First-principles data

WNbS₃Te [P3m1], Fe substitutional on Nb, 1 in 4 by vdW-DF (remark: doubtful) → DOS within ~0.4 eV of E_F 0.254 states/eV per atom
Co3NiSiGe [Pm] by DFT-r2SCAN → DOS within ~0.4 eV of E_F 0.578 states/eV per atom, spin polarization P close to the Fermi level -33.30 %, max. atomic spin moment m_s 1.245 Bohr magnetons